| compound | symmetry | system | theory | remark | result |
|---|---|---|---|---|---|
| surface-fluorinated β-Ga₂O₃(010), 11.6 F nm⁻² | - | reaction Ga* + 3 F* → Ga vacancy + GaF3(g) at a top Ga atom (originally bonded to 3 F and 2 O), 1.37 nm² cell | HSE06-D3(BJ)//r²SCAN+rVV10 | not checked against measurements; the surface is metastable, as it has a lower form | etch product desorption energy 4.35 eV |
| AlHMe2 adsorbed on Si(100)-(2×1), with one Cl on each dimer atom | - | coverage 0.85 per nm², reacted: split into AlCH4Cl (with Cl from the surface, on Cl) and CH3 (on Si), 1 Al-C bond opened | ωB97M-V//r²SCAN+rVV10 | not checked against measurements; counts from the monomer, though the vapour can be largely dimers; other products may be lower | reactive adsorption energy relative to the gas-phase molecule (negative = exothermic) -1.48 eV |
| reaction Al(acac)(CH3)2* → Al(CH3)2* + acac* on Ru(0001) | - | acac: acetylacetonate | rev-vdW-DF2 | this method missed its lab check; a pose with a barely broken bond is lower; only an estimate, as no saddle converged; further bonds break past the saddle | activation energy from the adsorbed reactant 1.05 eV |
| a-SiO₂ with an OH site density of 4.1 sites/nm² | - | MoCl5 adsorbed on a full inhibitor layer of acetic acid (bound by AcOH + OH* → C2H3O2* + H2O; 3.4 per nm²), 1.45 nm² cell | transition-state theory on r²SCAN+rVV10 | not checked against measurements; one patch of a glass that a learned potential made; the slab has a lower form; with estimated vibrations | Arrhenius desorption activation energy of the intact molecule at 400 °C 1.12 eV; log10(A_des / s⁻¹) for molecular desorption at 400 °C 17.6; log10 k_des (k_des in s⁻¹) for desorption of the intact molecule at 250 °C 6.7; log10 k_des (k_des in s⁻¹) for desorption of the intact molecule at 400 °C 9.2; log10 k_des (k_des in s⁻¹) for desorption of the intact molecule at 550 °C 10.7 |
| IGZO | P2/m | selenium-on-oxygen substitution, with its cations ordered, on the O site with 1 Ga + 3 In neighbours at a mean 2.15 Å, net spin 1 μB at charge +3 and 0 μB at charge +2, in a metastable form at charge +2 | r2SCAN | it has rearranged away from the named sites; one charge is never the lowest (negative U); an unsure charge correction; one vibration describes it poorly; one charge would lose its carrier to a band; such values missed their lab check | effective phonon energy ħΩ in charge state +3, along the +3/+2 configuration coordinate 13 meV; Huang–Rhys factor in charge state +2, starting from the geometry of charge state +3 80; effective phonon energy ħΩ in charge state +2, along the +3/+2 configuration coordinate 17 meV; photoluminescence linewidth at 0 K for recombination of a conduction-band electron with the defect in charge state +3 0.42 eV |
| gas-phase dissociative electron attachment e⁻ + AlMePh → AlPh + CH3⁻ | - | - | CCSD(T)//ωB97X-D3(BJ) | not checked against measurements | thermodynamic energy threshold E_thr at 0 K 1.79 eV |
| O interstitial in 3:1:1 (In:Ga:Zn) amorphous In-Ga-Zn oxide | - | at a site where it rests at charge 0 as a peroxide ion, with O bonded to Zn at 2.01 Å, Zn at 2.01 Å, Zn at 2.09 Å, and O bonded to Zn at 1.95 Å, In at 2.42 Å, Zn at 2.46 Å | HSE06 | a learned potential made the glass; not checked against measurements, and a related check on crystals missed; one site in one model | transition level ε(0/−2) measured from the VBM 1.62 eV |
| Si-terminated hexagonal MoSi₂(10-11) with adsorbed CH₃CH₂CH₃ | - | - | rev-vdW-DF2 | this method missed its lab check on binding energies | harmonic Gibbs free energy of adsorption at 10 Pa and 200 °C 0.73 eV; harmonic Gibbs free energy of adsorption at 10 Pa and 300 °C 0.94 eV; harmonic Gibbs free energy of adsorption at 10 Pa and 400 °C 1.15 eV |
| the reaction CH2OH* → CHOH* + H* on Si-terminated C54-TiSi2(111) | - | - | harmonic transition-state theory on r²SCAN+rVV10//rev-vdW-DF2 | the same calculation in rev-vdW-DF2 missed its lab check on barriers | log10(k1/s⁻¹), forward step, T = 200 °C 4.6; log10(k1/s⁻¹), forward step, T = 300 °C 6.0; log10(k1/s⁻¹), forward step, T = 400 °C 7.1; log10 of the reverse rate coefficient in s⁻¹ per surface site at 300 °C, for unit coverages of the reacting species 9.8 |
| amorphous Si3N4 with 4.3 NH2 and 4.3 NH per nm² | - | Mo(CO)6 adsorbed on a full inhibitor layer of hexafluoroacetylacetone (enol) (bound by Hhfac + NH2* → C5HO2F6* + NH3; 1.7 per nm²), 1.16 nm² cell | transition-state theory on optB88-vdW//r²SCAN+rVV10 | not checked against measurements; one patch of a glass that a learned potential made; the slab has a lower form; with estimated vibrations | Arrhenius desorption activation energy of the intact molecule at 250 °C 0.53 eV; log10 k_des (k_des in s⁻¹) for desorption of the intact molecule at 150 °C 10.0; log10 k_des (k_des in s⁻¹) for desorption of the intact molecule at 250 °C 11.3; log10 k_des (k_des in s⁻¹) for desorption of the intact molecule at 350 °C 12.1 |
| a free-standing (001) film of 4 cation layers cut from monoclinic (P21/c) HfO2 | - | bare | r²SCAN+rVV10 | not checked against measurements | effective coordination number (ECoN) of cation layer 1, counted from the surface (average of the two surfaces) 4.8; effective coordination number (ECoN) of cation layer 2, counted from the surface (average of the two surfaces) 6.1 |
| BCl₃ + HCOOH → BCl₂OCHO + HCl (gas-phase protonolysis) | - | - | PW6B95-D3(BJ)//ωB97X-D3(BJ) | - | molar reaction enthalpy ΔrH at T = 298 K -13.8 kJ mol⁻¹ |